Computed values

According to r2SCAN+D3(BJ), tetrafluoroethylene (space group P21/c, #14) (at 1 GPa) has a lowest Γ-point phonon frequency excluding acoustic modes (imaginary reported as negative) of 66.09 cm-1.

According to DFT (PBEsol), Hf2AlN (space group Immm) has a lowest Γ-point phonon frequency excluding acoustic modes (imaginary reported as negative) of 118.7 cm-1.

According to PET-OMAD-S (machine-learned potential), SrCaHg2Sn2 (space group P3m1, #156) has a lowest Γ-point phonon frequency excluding acoustic modes (imaginary reported as negative) of 55.66 cm-1.

At the BEEF-vdW level, Mo2RhNi (space group Pmmm) shows a lowest Γ-point phonon frequency excluding acoustic modes (imaginary reported as negative) of 124.0 cm-1.

At the HSE06 hybrid DFT level, Zn4Al (space group Cmmm) shows a lowest Γ-point phonon frequency excluding acoustic modes (imaginary reported as negative) of -57.23 cm-1.

According to PET-OMAD-S (machine-learned potential), BaMgRh2N2 (space group P4/mmm, #123) (on the lattice of CaMgRh2N2) has a lowest Γ-point phonon frequency excluding acoustic modes (imaginary reported as negative) of -72.18 cm-1.

At the DFT (PBEsol) level, NiAuIn4 (space group P4/mmm, #123) shows a lowest Γ-point phonon frequency excluding acoustic modes (imaginary reported as negative) of 76.15 cm-1.

According to DFT (PBEsol), Ge3SnO8 (space group Cmmm, #65) has a lowest Γ-point phonon frequency excluding acoustic modes (imaginary reported as negative) of 130.3 cm-1, an isotropic average of the lattice thermal conductivity tensor at 300 K of 24.44 W/(m K) and a lattice thermal conductivity (κxx + κyy + κzz)/3 at 300 K with one isotope per element of 25.49 W/(m K).

According to HSE06 hybrid DFT, HgZn2CdSSe3 (space group Cm, #8) (-0.75% biaxial strain in the (001) plane) has a lowest Γ-point phonon frequency excluding acoustic modes (imaginary reported as negative) of 29.14 cm-1.

At the PET-MAD-S 1.6 (machine-learned potential) level, InGa2B2Bi5 (space group R3m, #160) (on the lattice of InGa2B2Sb5) shows a lowest Γ-point phonon frequency excluding acoustic modes (imaginary reported as negative) of 19.75 cm-1.

According to DFT (PBEsol), MgCdZn2TeSe3 (space group Cm, #8) (+0.75% shear strain between [010] and [001]) has a lowest Γ-point phonon frequency excluding acoustic modes (imaginary reported as negative) of 52.26 cm-1.

According to BLYP, HgPdAu6 (space group I4/mmm, #139) has a lowest Γ-point phonon frequency excluding acoustic modes (imaginary reported as negative) of 48.48 cm-1.

According to rigid-ion Morse (force field), strontium orthosilicate (space group Fddd, #70) has a lowest Γ-point phonon frequency excluding acoustic modes (imaginary reported as negative) of 52.66 cm-1.

At the MACE-MPA-0 (machine-learned potential) level, NbVMo2 (space group P4/mmm, #123) shows a lowest Γ-point phonon frequency excluding acoustic modes (imaginary reported as negative) of 166.2 cm-1.

According to DFT (PBEsol), ScInN2 (space group R-3m, #166) has a lowest Γ-point phonon frequency excluding acoustic modes (imaginary reported as negative) of 133.2 cm-1, a one-third of the trace of the high-frequency dielectric tensor of 9.088, an isotropic average of the lattice thermal conductivity tensor at 300 K of 12.56 W/(m K), a lattice contribution to the thermal conductivity normal to the c axis at 300 K of 13.10 W/(m K), a lattice thermal conductivity parallel to c (300 K) of 11.49 W/(m K) and a lattice thermal conductivity (κxx + κyy + κzz)/3 at 300 K with one isotope per element of 12.57 W/(m K).

According to r2SCAN meta-GGA, NbNi (space group P4/nmm, #129) has a lowest Γ-point phonon frequency excluding acoustic modes (imaginary reported as negative) of 162.6 cm-1.

At the DFT (PBEsol) level, In3Al4P7 (space group R3m) shows a lowest Γ-point phonon frequency excluding acoustic modes (imaginary reported as negative) of 36.72 cm-1, a one-third of the trace of the high-frequency dielectric tensor of 9.303, an isotropic average of the lattice thermal conductivity tensor at 300 K of 27.85 W/(m K), a lattice contribution to the thermal conductivity normal to the c axis at 300 K of 33.68 W/(m K), a lattice thermal conductivity parallel to c (300 K) of 16.20 W/(m K) and a lattice thermal conductivity (κxx + κyy + κzz)/3 at 300 K with one isotope per element of 27.93 W/(m K).

At the PET-MAD-S 1.6 (machine-learned potential) level, ZrVC (space group Cmmm) shows a lowest Γ-point phonon frequency excluding acoustic modes (imaginary reported as negative) of 50.29 cm-1.

At the HSE06 hybrid DFT level, CaZrHf2O7 (space group C2, #5) shows a lowest Γ-point phonon frequency excluding acoustic modes (imaginary reported as negative) of 55.86 cm-1.

According to PET-MAD-S 1.6 (machine-learned potential), Hg4SSe2Te (space group P-4m2) has a lowest Γ-point phonon frequency excluding acoustic modes (imaginary reported as negative) of 16.85 cm-1.

According to r2SCAN meta-GGA, CuCd2GaSe4 (space group I-4, #82) (-1.2% biaxial strain in the (110) plane) has a lowest Γ-point phonon frequency excluding acoustic modes (imaginary reported as negative) of 46.76 cm-1.

According to HSE06 hybrid DFT, CaHfSb (space group P4/nmm, #129) has a lowest Γ-point phonon frequency excluding acoustic modes (imaginary reported as negative) of 92.59 cm-1.

At the r2SCAN meta-GGA level, Mo2Ru4AgAl (space group R-3m) shows a lowest Γ-point phonon frequency excluding acoustic modes (imaginary reported as negative) of 122.4 cm-1.

At the r2SCAN meta-GGA level, In2PAs (space group R3m) (+3% biaxial strain in the (0001) plane) shows a lowest Γ-point phonon frequency excluding acoustic modes (imaginary reported as negative) of 39.82 cm-1.